Calculated properties

Calculations on AgCo in P$\bar{6}$m2 (ferromagnetic order) with DFT-PBEsol yield an E$_{f}$ of 0.46 eV atom⁻¹. Calculations on Ga$_{3}$ScO$_{6}$ in Cm with SevenNet-l3i5 (machine-learned potential) yield an E$_{f}$ of -2.27 eV atom⁻¹. Calculations on CoSrBaF$_{6}$ in Aea2 with PBE+U yield a lattice constant a of 5.950 Å, a cell length b of 5.955 Å and a length of lattice vector c of 17.24 Å. Calculations on an isolated sheet of GaTe (constrained to the GaSe lattice) with PBEsol+D3 yield a calculated electronic band gap of 0.78 eV. With PBE+D3(BJ), we obtain for a sheet of GaSb (remark: doubtful) a work function φ of 4.99 eV. Calculations on α-MoSi$_{2}$ (-1.2% [001] uniaxial strain) with DFT-PBE yield a D(E) averaged from about 0.2 eV below to about 0.2 eV above E$_{F}$ of 0.081 states/eV per atom, a strain energy per atom of 3.004 meV atom⁻¹ and a uniaxial normal stress (compression negative) of -5.795 GPa. Calculations on an isolated sheet of SnSe$_{2}$ (constrained to the WSe$_{2}$ lattice) with DFT (LDA) yield a work function φ of 4.50 eV. Calculations on PtK$_{2}$C$_{2}$ in P$\bar{3}$m1 (under biaxial strain of +1% in the (0001) plane) with DFT-PBE (remark: doubtful) yield a harmonic mean of the directional hole effective masses of 0.500 m₀.